With r2SCAN meta-GGA, we obtain for Cl diffusing interstitially in β-Ga₂O₃ (q = -1) a migration barrier (along [0 1 0]) of 0.21 eV, a upper bound on the migration barrier (within the (2 0 -1) plane) of 2.34 eV and a upper bound on the migration barrier (in all three dimensions) of 2.44 eV.

With r2SCAN meta-GGA, we obtain for Ni diffusing interstitially in rutile GeO₂ (q = +2, unpaired electrons: 2) (remark: By the program's test, r2SCAN's top is a crossing of two electronic states, and not a smooth saddle) a migration barrier (along [0 0 1]) of 1.16 eV and a upper bound on the migration barrier (in all three dimensions) of 2.66 eV.

Calculations on Si diffusing interstitially in corundum Al₂O₃ (q = 0) with RPA+ on r²SCAN's orbitals (remark: this method missed its lab check) yield a migration barrier (within the (0 0 1) plane) of 2.11 eV.

With r²SCAN on a learned potential's paths, we obtain for O vacancy (V(O)) diffusion in Nb₅O₉Sr₂ in P4/mmm, #123 (path: the easiest) a migration barrier of 0.30 eV.